DFT results

Within PBEsol, Ca3MgSe4 [Imm2, orthorhombic] is found to have an E_form of -1.7 eV atom⁻¹.

Within PBEsol, ordered Zn0.5Cd0.25Hg0.25S0.75Se0.25 [Amm2, orthorhombic] is found to have an E_form of -0.6 eV atom⁻¹.

BaRh2Sb2 [I4/mmm, tetragonal] was studied in r2SCAN+D3(BJ)+SOC, where its E_form equals -0.8 eV atom⁻¹.

Within PBEsol, CaZnPH [R-3m, rhombohedral] is found to have an E_form of -0.7 eV atom⁻¹.

PbGeTe4 [I422, tetragonal] was studied in r²SCAN, where its E_form equals 0.0 eV atom⁻¹.

Ca3HfZr2Sb6 [Cm, monoclinic] was studied in HSE06, where its E_form equals -0.9 eV atom⁻¹.

ordered GeS0.2Se0.8 [C2/m, monoclinic] was studied in PBEsol, where its E_form equals -0.2 eV atom⁻¹.

MgScGe2 [P4/mmm, tetragonal] was studied in LDA, where its E_form equals -0.5 eV atom⁻¹.